Computed values

gas-phase reaction Al(CH2CHCH2)(N(CH3)2)2 → Al(CH2CHCH)(N(CH3)2) + HN(CH3)2 by ωB97M-V//PBE0-D3(BJ) (remark: this method missed its lab check on main-group barriers; the saddle lies below the separated products) => activation enthalpy at 298 K (one step) 153.2 kJ/mol
rock-salt AlN with 12.5% of the cations replaced by Be and 4.17% of the N atoms removed for charge neutrality, stress-free, Al42Be6N46 SQS supercell, one configuration by r2SCAN+rVV10 => volume per cation site 16.30 Å³
Cu2O(100) surface bearing 5.6 bridging OH groups per nm², representing the native oxide of copper, reaction [C5H7O2]* + Hf(NMe2)4 → NMe2* + [C5H7O2]Hf(NMe2)3* (Hf(NMe2)4 = tetrakis(dimethylamido)hafnium) at a full inhibitor layer of acetylacetone (enol) (bound by Hacac + OH* → C5H7O2* + H2O; 2.8 per nm²), supercell area 1.43 nm², p_gas = 10 Pa by transition-state theory on HSE06-D3(BJ)//r2SCAN+rVV10 (remark: not checked against measurements; a surface atom is drawn up, over an unknown barrier; from a constrained structure, not a true saddle; in the adsorbed product the ligand only bridges to the surface; the product can fall back, so it assumes a further step that takes 1 s; with estimated vibrations) => log10 of the net rate per site in s⁻¹, ignoring competing reactions (150 °C) -25.4, log10 of the net rate per site in s⁻¹, ignoring competing reactions (250 °C) -21.9, log10 of the net rate per site in s⁻¹, ignoring competing reactions (350 °C) -21.1
bare Mo(110) surface, reaction Mo(NMe2)4 → C8H23MoN4* + H* (by C-H scission; Mo(NMe2)4 = tetrakis(dimethylamido)molybdenum) at a full inhibitor layer of acetic acid (bound by AcOH → C2H3O* + O* + ½ H2; 3.9 per nm²), supercell area 1.54 nm², p_gas = 10 Pa by transition-state theory on optB88-vdW//r2SCAN+rVV10 (remark: not checked against measurements; a product has no bond to the surface, and might desorb; an unconfirmed saddle; assumes that the H is carried off; the adsorbed precursor is ionized, so this holds only at about one per cell; with estimated vibrations) => log10 of the net rate per site in s⁻¹, ignoring competing reactions (150 °C) -4.1, log10 of the net rate per site in s⁻¹, ignoring competing reactions (250 °C) -3.8, log10 of the net rate per site in s⁻¹, ignoring competing reactions (350 °C) -4.0
Ir thermal ALD on Ir(111) with IrCl3 as the precursor and (CH3)2NNH2 as the co-reactant, doses: 10 Pa for 2 s then 100 Pa for 10 s, with 5 s purges by a mean-field microkinetic model on rev-vdW-DF2 (worse than guessing on published processes) (remark: this model missed its lab check; whether it grows is reversed if a metal atom can join or leave the film with one halogen; self-limited growth, with solid C favoured; growth may be false, as a reactant would probably just condense) => net Ir growth per cycle (200 °C) 1.9 atoms/nm²
gaseous Zr(NMe2)4⁻, doublet, anion of: tetrakis(dimethylamido)zirconium (TDMAZ) by ωB97X-D3(BJ) (remark: the ion is at best metastable) => Hirshfeld charge on the Zr atom 0.54 e, Hirshfeld charge on each dimethylamido ligand -0.39 e, Hirshfeld spin population on the Zr atom 0.75, Hirshfeld spin population on each dimethylamido ligand 0.06
(Pb, Ta) co-doped rutile TiO2 with 1 Pb and 2 Ta on Ti sites in 8 formula units, lowest-energy ordering found, stress-free Cm structure, ideal rutile setting with a ≤ b, clamped single-domain response at 0 K by DFT-LDA (remark: the same calculation in r2SCAN+rVV10 missed its lab check; the cell is polar, so this may be a frozen ferroelectric's response; undoped rutile TiO2 comes out much too soft) => mean static permittivity 34.8, static permittivity along a 30.9, static permittivity along b 30.9, static permittivity along c 42.8
the gas-phase dissociation Ta(NtBu)Br3⁺ → Ta(NtBu)Br2 + Br⁺ by ωB97M-V//ωB97X-D3(BJ) (remark: not checked against measurements) => dissociation energy at 0 K 6.83 eV
freestanding (100)-oriented tetragonal ZrO2 (P42/nmc) thin film with a thickness of 4 cation layers, indices in the a, b, c = 3.6, 3.6, 5.2 Å setting, adsorbate-free by HSE06 on r2SCAN+rVV10 geometries (remark: not checked against measurements; the film left that phase as it relaxed, and what it became depends on the search) => excess energy per surface area (mean of both faces, relative to the crystal) 1.074 J/m², energy relative to the bulk monoclinic (P21/c) phase 722.1 meV per cation, magnitude of the difference between its faces' vacuum levels 0.00 eV
pristine Ru(0001), Cl atom (bonded to 3 Ru of the surface) of the adsorbed product of the step BCl3 → BCl2* + Cl*, surface coverage 0.99 nm⁻² by r2SCAN on r2SCAN+rVV10 geometries (remark: the product may have lower forms) => Bader charge of Cl (ground state) -0.45 e, Bader charge of Cl (with the core hole, counting its charge) -0.02 e, adsorbate's gain of Bader electrons with the core hole (which overstates the charge transfer) 0.64
the aqueous cleavage of the Si-N bond of Si(NH2)3-NHSi(CH3)3 (a cluster model of SiCN) by HF with H3O⁺, 3 further explicit waters, etchant at 1 mol/L, its parts already together, associative path by r2SCAN-D4/SMD//B3LYP-D4 (remark: this method missed its lab check; probably overstates the barrier, as another protonated group would leave first; ωB97M-V's Si-N barriers are far below those from measured etch rates) => Gibbs energy barrier at 25 °C (largest rise from the reactants or any minimum reached first) 52.1 kJ/mol, log10 of the Eyring rate per bond in s⁻¹ (25 °C, 1 mol/L of preassociated etchant) 3.7
amorphous Ta2O5 with 4.7 OH per nm², reaction O-H* + HfCp2Me2 → O-Hf(C5H5)2Me* + CH4 (HfCp2Me2 = bis(cyclopentadienyl)dimethylhafnium), 1.27 nm² cell, gas at 10 Pa by transition-state theory on HSE06-D3(BJ)//r2SCAN+rVV10 (remark: r2SCAN+rVV10 missed its lab check on sticking probabilities; one patch of a glass that a learned potential made; the saddle covers only part of the step; the slab has a lower form) => log10 of the net rate per site in s⁻¹, ignoring competing reactions (150 °C) 4.1, log10 of the net rate per site in s⁻¹, ignoring competing reactions (250 °C) 4.1, log10 of the net rate per site in s⁻¹, ignoring competing reactions (350 °C) 4.1, log10 of the net rate per site in s⁻¹, ignoring competing reactions (450 °C) 4.0
*CH2OH → *CHOH + *H on t-WSi2(112) (tetragonal phase, Si-terminated) by rev-vdW-DF2 (remark: this method missed its lab check) => activation barrier from the adsorbed reactant 1.58 eV
the gas-phase dissociative electron attachment e⁻ + ZnPh2 → ZnPh + Ph⁻ by PBE0-D3(BJ)//ωB97X-D3(BJ) (remark: not checked against measurements) => thermochemical threshold energy at 0 K 2.50 eV
aqueous conversion of [MoO3Cl]⁻ (tetrahedral, singlet) to [MoO2Cl(OH)2]⁻ (trigonal bipyramidal, singlet), H₂O(l) used to balance the equation by ωB97M-V/SMD//B3LYP-D4 with no outer waters (remark: not checked against measurements) => standard Gibbs energy change at 25 °C 17.5 kJ/mol
amorphous indium gallium zinc oxide with an atomic ratio of In:Ga:Zn = 4:2:3, In atom (bonded to 5 O; 3.70 Å from the defect) at an O vacancy holding one H (charge +1; as H on metal; the missing O was bonded to 1 In, 1 Ga and 2 Zn; nearest metals Zn at 1.8 Å, Zn at 2.1 Å, In at 2.5 Å, Ga at 2.9 Å and Zn at 3.4 Å) by r²SCAN (remark: not checked against measurements; a learned potential made the glass; without the cell's charged background, about 0.2 eV higher per unit of positive charge; with the core hole its sign may differ) => initial-state In 1s binding-energy shift (relative to its element's mean in the defect-free film) 0.00 eV, initial-state In 1s binding-energy shift (relative to the same atom without the defect) 0.01 eV
Al adatom on the Al termination of I4/mmm-Al4Ca(112), lowest-energy termination, no surface reconstruction by r²SCAN (remark: not checked against measurements) => Vineyard attempt frequency (along [-110]) 36 THz, magnitude of the saddle's imaginary frequency (along [-110]) 1.0 THz
reaction SiC* → C* + Si* on Al-terminated γ-TiAl(110) by harmonic transition-state theory on r2SCAN+rVV10//rev-vdW-DF2 (remark: the same calculation in rev-vdW-DF2 missed its lab check on barriers; the slab's lower magnetic state isn't used) => log10 of the forward rate constant in s⁻¹ (200 °C) 5.0, log10 of the forward rate constant in s⁻¹ (300 °C) 6.3, log10 of the forward rate constant in s⁻¹ (400 °C) 7.3, log10 of the backward rate constant in s⁻¹ (300 °C, per site at unit coverages) 10.5
MoOCl4 + NH3 → Mo(NH2)(OH)Cl4 (addition, gas phase) by PW6B95-D3(BJ)//ωB97X-D3(BJ) (remark: not checked against measurements) => reaction enthalpy at 298 K 68.5 kJ/mol
bare Pt(111) surface, MoOF4 adsorbed, slab cell with a surface area of 1.07 nm² by transition-state theory on r2SCAN+rVV10 (remark: its electronic state is in doubt) => Arrhenius activation energy of molecular desorption (250 °C) 0.56 eV, log10 of the prefactor of molecular desorption in s⁻¹ (250 °C) 15.9, log10 of the rate constant of molecular desorption in s⁻¹ (150 °C) 9.2, log10 of the rate constant of molecular desorption in s⁻¹ (250 °C) 10.5, log10 of the rate constant of molecular desorption in s⁻¹ (350 °C) 11.4, log10 of the rate constant of molecular desorption in s⁻¹ (450 °C) 12.0
gaseous CClI2⁻, singlet, anion of: chlorodiiodomethyl radical by ωB97X-D3(BJ) => Hirshfeld charge on the C atom -0.26 e, Hirshfeld charge on the Cl atom -0.20 e, Hirshfeld charge on each I atom -0.27 e
alpha-Al2O3 (R-3c), pair made of a C dopant on an Al site and a Ga dopant on an Al site, charge +1, atom: Ga with 6 O at 1.81 to 2.35 Å, part of the defect by r2SCAN ΔSCF (remark: such values missed their lab check, which had only other elements) => core-level Ga 2p binding-energy shift (relative to Ga on Al's site at charge 0) 0.38 eV, initial-state part of the Ga 2p shift (relative to Ga on Al's site at charge 0) 0.40 eV, final-state (screening) part of the Ga 2p shift (relative to Ga on Al's site at charge 0) -0.02 eV
HfO2 (P21/c), baddeleyite-type, a < b < c setting, β = 100°, uniaxial strain ⊥ (001), no lateral cell relaxation by r²SCAN => distance between the Hf-O neighbours that the load stretches most (at 7.5% tensile strain) 2.533 Å, distance between the Hf-O neighbours that the load stretches most (at 9% tensile strain) 3.258 Å
[WO(O2)2(OH)(H2O)]- (solvent: water), distorted pentagonal bipyramidal, singlet, ligand bound by 4 O; ligand, in any protonation state: peroxide by ωB97M-V/SMD//B3LYP-D4 with no outer waters => intrinsic atomic orbital charge on W 2.06 e, mean intrinsic atomic orbital charge per O2 ligand -0.99 e, intrinsic atomic orbital charge on the hydroxide ligand -0.48 e, intrinsic atomic orbital charge on the water ligand 0.10 e, intrinsic atomic orbital charge on the oxo ligand -0.69 e, intrinsic atomic orbital charge on the most positive H 0.426 e
clean NiAl(110), intact adsorbed N2H4, surface coverage 1.08 nm⁻² by r2SCAN on r2SCAN+rVV10 geometries => work function with the adsorbate 4.30 eV
Hf0.5Zr0.5O2, non-polar orthorhombic phase (Pbcn), Mo on 12.5% and compensating vacancies on 6.25% of cation sites, stress-free, Zr14Hf12Mo4O64 SQS supercell, one configuration by GGA-PBEsol (remark: not checked against measurements) => energy relative to the polar Pca21 phase -8.6 meV per formula unit
the aqueous cleavage of the Y-O bond of Y(OH)2(H2O)-OY(OH)2(H2O) (a cluster model of Y2O3) by water, 3 further explicit waters, in pure water, hydrolysis by ωB97M-V/SMD//B3LYP-D4 (remark: this method missed its lab check; includes the metal's uptake of water; the metal may hold too few waters; forms with a further bridge, which can be much lower, were left out) => Gibbs energy of the reactant complex relative to the separated reactants (25 °C) -45.1 kJ/mol, Gibbs energy of the product complex relative to the separated reactants (25 °C) -6.1 kJ/mol
gas-phase dissociative electron attachment e⁻ + MoO2Cl2(SMe2) → MoO2Cl2⁻ + Me2S by r2SCAN-D4//ωB97X-D3(BJ) (remark: not checked against measurements) => thermochemical threshold energy at 0 K -1.82 eV
m-phase HfO2 (P21/c), Sn dopant at 3.12% of cation sites, non-charge-compensated O vacancies at 3.12% of O sites, stress-free, Hf31SnO62 SQS supercell, one configuration by r²SCAN (remark: not checked against measurements) => shortest edge of the pseudocubic cell 5.113 Å, middle edge of the pseudocubic cell 5.163 Å, longest edge of the pseudocubic cell 5.312 Å
Si0.5Ge0.5(100)-(2×1):H (one H bonded to each dimer atom), band of the Si-H stretch of SiH bonded to three Ge (one mode per cell) at the reacting site after the step Si-H* + Hf(NMe2)4 → Si-Hf(NMe2)3* + HNMe2, A_cell = 1.2 nm² by rev-vdW-DF2 (remark: not checked against measurements; one random arrangement of the alloy; the product may have lower forms) => infrared intensity (per cell, field normal to the surface) 16 km/mol
interstitial H in a non-crystalline In-Ga-Zn mixed oxide (In:Ga:Zn = 1:3:2 by moles of metal), sample #6, 168 atoms by DD-PBE0 + transition-state theory with r2SCAN prefactors (remark: a learned potential made the glass; the activation energy is too high, to judge by measurements) => log10 of the defect's diffusivity in cm²/s (at 100 °C, Fermi level at the conduction band minimum, with trapping at charge -1) -20.8, log10 of the defect's diffusivity in cm²/s (at 200 °C, Fermi level at the conduction band minimum, with trapping at charge -1) -16.5, log10 of the defect's diffusivity in cm²/s (at 300 °C, Fermi level at the conduction band minimum, with trapping at charge -1) -13.7, log10 of the defect's diffusivity in cm²/s (at 400 °C, Fermi level at the conduction band minimum, with trapping at charge -1) -11.8
amorphous In-Zn oxide (In:Zn = 1:5), O atom (bonded to 5 Zn; 3.61 Å from the defect) at interstitial H (charge -1; as a hydroxyl; nearest metals In at 2.3 Å, Zn at 2.4 Å, Zn at 2.5 Å, Zn at 2.5 Å and Zn at 2.6 Å) by HSE06 on r2SCAN geometries (remark: such values missed their lab check; a learned potential made the glass; metals trap two of the electrons, and in HSE06 such forms are almost never as stable as charge +1; the sign means little, as η is near 1) => quadrupole coupling C_Q of ¹⁷O -1.05 MHz